DFT results

## orthorhombic ordered W0.5Mo0.5N (Pmm2, orthorhombic), -1.5% [001] uniaxial strain
PBE results
electronic DOS in a window of about ±0.2 eV centered on the Fermi energy: 0.527 states/eV per atom
average Fermi velocity: 5.411 10⁵ m/s
E(ε) − E(0): 3.891 meV/atom
axial stress under uniaxial loading (tensile positive): -8.030 GPa

## La2TiFeO6 (R-3)
HSE03 results
net spin moment: 0.40 Bohr magnetons per atom

## AlBN2 (P-6m2)
HSE06 results
calculated lowest direct band-gap energy E_dir: 3.599 eV

## orthorhombic VMnB4 (Pmmm, orthorhombic)
PBEsol results
ΔEf: -0.54 eV/atom

## cubic Zn6WO8 (Fm-3m, cubic)
PBE results
calculated band gap: 0.00 eV

## TiReS3Se (P3m1), -3% biaxial strain in the (0001) plane, other dimensions held
LDA results
net spin moment: 0.00 Bohr magnetons per atom

## trigonal ordered ZnSe0.5Te0.5 (P3m1, trigonal)
HSE06@PBE results
calculated lowest direct band-gap energy E_dir: 1.361 eV
expt.: ZnSe0.5Te0.5 (alloy, F-43m): band gap = 2.3 eV

## trigonal La2NAs (P3m1, trigonal)
PBEsol results
volume: 28.3 Å3/atom

## trigonal TaNbC (P3m1, trigonal), ordered, space group P3m1, 10% unlike pairs
PBEsol results
electronic DOS in a window of about ±0.4 eV centered on the Fermi energy: 0.391 states/eV per atom

## ordered Ge0.5Sn0.5I2, 2D sheet, biaxially strained in plane by +1.5%
PBE results
EA: 4.11 eV

## orthorhombic TiW (Pmmn, orthorhombic)
PET-MAD-S 1.6 (machine-learned potential) results
ΔEf: 0.24 eV/atom

## orthorhombic ordered Hf0.5Ti0.5O2 (Pmma, orthorhombic), ordered, space group Pmma, 100% unlike pairs
PBEsol results
density: 4.348 g/cm³
average nearest-neighbour interatomic distance: 1.902 Å
lattice parameter along the a axis: 6.192 Å
b: 3.875 Å
unit cell dimension c: 9.245 Å
expt.: Hf0.5Ti0.5O2 (Pbcn): density = 7.21 g/cm³

## rock-salt SnP
r2SCAN results
remark: without LO-TO splitting
ω_max(Γ): 121 cm^-1

## tetragonal Ca2SbTaO6 (I4/m, tetragonal)
PBEsol results
volume: 13.7 Å3/atom

## Ba2ZrTiO6 (P4/mmm), +3% biaxial strain in the (110) plane
SevenNet-0+D3(BJ) (machine-learned potential) results
volume: 14.6 Å3/atom

## wurtzite CdS (P63mc, hexagonal)
PBEsol results
density: 4.833 g/cm³
average nearest-neighbour interatomic distance: 2.525 Å
lattice parameter along the a axis: 4.130 Å
unit cell dimension c: 6.721 Å
average of the 4 shortest interatomic distances from the S site: 2.526 Å
expt.: density = 4.82 g/cm³ (hexagonal, 298 K), a = 5.83 Å

## rhombohedral Li8GeO6 (R-3, rhombohedral), at the lattice parameters of Li8SnO6
revTPSS results
calculated lowest direct band-gap energy E_dir: 3.763 eV

## hexagonal ScN (P63/mmc, hexagonal), biaxially strained by +1.5% in the (0001) plane
GLLB-SC results
calculated lowest direct band-gap energy E_dir: 2.504 eV
expt.: unstrained ScN (rock-salt, Fm-3m): smallest direct gap = 2.1 eV

## rhombohedral Pt4Bi7Sb (R3, rhombohedral)
WC results
electronic DOS in a window of about ±0.4 eV centered on the Fermi energy: 0.365 states/eV per atom

## trigonal CSi5 (P3m1, trigonal)
r2SCAN results
electronic DOS in a window of about ±0.2 eV centered on the Fermi energy: 0.066 states/eV per atom
Voigt–Reuss–Hill shear modulus: 72.93 GPa
VRH Young's modulus: 178.8 GPa
stiffness matrix element C11: 188.6 GPa
stiffness matrix element C12: 55.25 GPa
stiffness matrix element C13: 55.31 GPa

## tetragonal FeCo3PdNi3 (P-4m2, tetragonal)
WC results
net spin moment: 1.22 Bohr magnetons per atom

## cubic Zr3SnO8 (Pm-3m, cubic)
PBEsol results
ΔEf: -2.95 eV/atom

## MoW3Te8, sheet
PBE results
VBM depth below vacuum: 4.72 eV

## hexagonal Ca4Co3F14 (P-62m, hexagonal)
PBE+U results
net spin moment: 0.14 Bohr magnetons per atom